Computed values

[PBE+D4] InGaNSb (P3m1), (11-20) face, 7.8 Å thin film: surface energy = 0.4 J/m2
[HSE] WSSe, neutral vacant W site in a sheet, supercell size: 36 atoms: calculated largest gap near EF = 0.926 eV, calculated energy separation between the highest filled and lowest empty states = 0.621 eV
[PW91] alpha-cristobalite SiO2 (P4_12_12): calculated largest gap near EF = 5.899 eV, calculated energy separation between the highest filled and lowest empty states = 5.899 eV [experiment: SiO2 (quartz, P3121): band gap 9.0 eV (approximate)]
[HSE06@PBE] CdSe, (110) film, about 9 Å thick: calculated Eg = 2.2 eV
[r2SCAN+rVV10] PdNiInSb (Pmn2_1), (100) face, 7.3 Å thin film (remark: doubtful: it includes the strain energy of another functional's geometry): surface energy = 1.3 J/m2
[MACE-MPA-0 (machine-learned potential)] Ge2SnSiO8 (P1) (remark: doubtful: the cell and its end members may not have kept one structure): ΔE_mix vs. C2 GeSiO4 and C2 GeSnO4 = -2.228 meV atom⁻¹
[RPBE] GaAlN2 (P3m1), Se substituting for N (site 3 of 6), 1/24 substitution (remark: doubtful: it includes the strain energy of another functional's geometry): energy of substitution = 4.0 eV
[r²SCAN] MnFe3 (Pm-3m) (remark: doubtful): bulk modulus = 315 GPa
[GGA-PBE] MgZn5O6 (P3m1), F substituting for O (site 2 of 6), 1 in 18: length of lattice vector a = 3.308 angstrom, c = 15.95 angstrom, doped-site bond distance d_avg, averaged over the 4 nearest neighbours = 2.227 angstrom, relative variation of the volume per atom = 1.792 %
[GGA-PBE] β-Co, substitutional Ru impurity, 1/27 substitution: DOS near EF (about ±0.4 eV) = 1.264 states/eV per atom, electron spin polarization in an energy window around EF = -44.42 %, largest atomic spin magnetic moment = 1.656 μ_B
[GGA-PBEsol] PdSeS (Pca21), (100) surface, 11.6 Å film (remark: doubtful): DOS near EF (about ±0.2 eV) = 0.226 states/eV per atom
[r²SCAN] NiGaS2Br2 (Pmm2), neutral S interstitial, supercell size: 24 atoms: DOS near EF (about ±0.4 eV) = 0.203 states/eV per atom, electron spin polarization in an energy window around EF = 25.22 %, net spin magnetic moment per cell = 1.601 μ_B, largest atomic spin magnetic moment = 0.393 μ_B
[GGA-PBEsol] InAlO3 (Cm): electron band mass = 0.26 mₑ
[GGA-PBEsol] CoIrNi2Si8 (R-3m): θD^el = 457.0 K
[PET-MAD-S 1.6 (machine-learned potential)] NbSiC2 (R3m), Bi substituting for Si, 1/7 substitution: energy of substitution = 3.6 eV
[GGA-PBEsol] Be3Cu (C2/m), (001) surface, 19.3 Å film: DOS near EF (about ±0.2 eV) = 0.154 states/eV per atom